Simulation summary

Task: estimate the DD-r2SCAN result for the Ir interstitial (Ir_{i}) in low quartz (silica) (overall spin moment 0 μB when the defect charge is -1, 1 μB when it is -2, metastable arrangement when it is -2) (remark: one vibration describes it poorly; from an extrapolated curve; such values missed their lab check).
Answer: Huang–Rhys factor for lattice relaxation after the charge-state change -1 → -2, evaluated in charge state -2 110

Q: What does HSE06 give for a defect pair of In substituting for Hf and an O vacancy (InHf–VO) in monoclinic hafnium oxide in P2_1/c, No. 14 (3-fold Hf-coordinated O site, mean distance 2.08 Å, total magnetic moment 1 μB for q = 0 and 0 μB for q = -1) (remark: one charge is never the lowest (negative U); one vibration describes it poorly; such values missed their lab check)?
A: The Huang–Rhys factor for lattice relaxation after the charge-state change -1 → 0, evaluated in charge state 0 is 71, the effective phonon energy ħΩ in charge state 0, along the 0/-1 configuration coordinate is 17 meV, the Huang–Rhys factor for lattice relaxation after the charge-state change 0 → -1, evaluated in charge state -1 is 74, the effective phonon energy ħΩ in charge state -1, along the 0/-1 configuration coordinate is 18 meV and the FWHM at 0 K of the luminescence from electron capture by a centre of charge 0 is 0.44 eV.